| Formula | Space group | Method | Result | experimental value |
|---|---|---|---|---|
| orthorhombic Y-Zn-Ga compound YZn4Ga2 | Cmmm | PBEsol | density of states within about 0.2 eV of the Fermi level 0.281 states/eV per atom | - |
| AgAlO2 | P63/mmc | LC-ωPBE | calculated widest gap near the Fermi level 8.453 eV; calculated gap between filled and empty levels 8.453 eV | AgAlO2 (β, cristobalite type): band gap = 2.95 eV |